At the r2SCAN meta-GGA level, Br|Si2|H at −2.5% strain with 25×10¹² electrons per cm² shows a Stark-effect gap shift ΔE_g of 23 meV.

At the Quantum ESPRESSO (PBE, charged gate) level, the H/Si₂Ge₂/H stack (1% compressive strain, 1.5E13 electrons/cm²) shows a Stark-effect gap shift ΔE_g of -128 meV, a gate voltage V_g of 2.06 V and a capacitive equivalent thickness of 1.67 nm.

According to r2SCAN meta-GGA, H|Ge2|CH3 at +3% strain with 7.5×10¹² electrons per cm² has a Stark-effect gap shift ΔE_g of -20 meV, a gate voltage V_g of 0.973 V and a capacitive equivalent thickness of 2.21 nm.

According to Quantum ESPRESSO (PBE, charged gate), F|Si1Ge2Si1|NC at −2% strain with 10.5×10¹² holes per cm² has a Stark-effect gap shift ΔE_g of -35 meV, a gate voltage V_g of -2.39 V and a capacitive equivalent thickness of 1.89 nm.

At the r2SCAN meta-GGA level, the F/Si₃Ge₂/H slab (n_s = 6×10¹² cm⁻²) shows a Stark-effect gap shift ΔE_g of -175 meV.

At the r2SCAN meta-GGA level, the CN–Ge₁Si₁Ge₂Si₁–F slab at −3% strain and an electron doping level of 8.3×10¹² cm⁻² shows a Stark-effect gap shift ΔE_g of -81 meV, a gate voltage V_g of -2.84 V and a capacitive equivalent thickness of 1.83 nm.

According to our DFT code (LDA, charged gate), H|Si1Ge1|CN at +2% strain with 20×10¹² electrons per cm² has a Stark-effect gap shift ΔE_g of -35 meV.

According to VASP (PBE, rigid bands), H/Ge₁Si₃/H at an electron density of 1×10¹³ cm⁻² has a Stark-effect gap shift ΔE_g of 118 meV, a gate voltage V_g of 1.54 V and a capacitive equivalent thickness of 1.77 nm.

At the VASP (PBE, rigid bands) level, electron-doped CN/Si₄/CH3 (ε = −2.5%, n_s = 1.2×10¹³ cm⁻²) shows a Stark-effect gap shift ΔE_g of -37 meV, a gate voltage V_g of -2.34 V and a capacitive equivalent thickness of 1.81 nm.

At the r2SCAN meta-GGA level, Br|Ge1Si1|CH3 at −1% strain with 23.5×10¹² electrons per cm² shows a Stark-effect gap shift ΔE_g of 77 meV, a gate voltage V_g of 1.60 V and a capacitive equivalent thickness of 1.43 nm.

According to VASP (PBE, rigid bands), CN|Ge3|CN at +1% strain with 20×10¹² electrons per cm² has a Stark-effect gap shift ΔE_g of -17 meV.

According to our DFT code (LDA, rigid bands), H|Ge4|H with 16×10¹² electrons per cm² has a Stark-effect gap shift ΔE_g of -25 meV, a gate voltage V_g of 1.81 V and a capacitive equivalent thickness of 1.98 nm.

According to our DFT code (LDA, charged gate), H|Si2Ge1Si2|H at −0.5% strain with 24×10¹² holes per cm² has a Stark-effect gap shift ΔE_g of -53 meV, a gate voltage V_g of -1.95 V and a capacitive equivalent thickness of 1.80 nm.

At the DFT code (LDA, rigid bands) level, the H–Ge₂Si₁Ge₃–H film at a strain of −2.5% and a sheet electron concentration of 1.5 × 10¹³ cm⁻² shows a Stark-effect gap shift ΔE_g of -98 meV.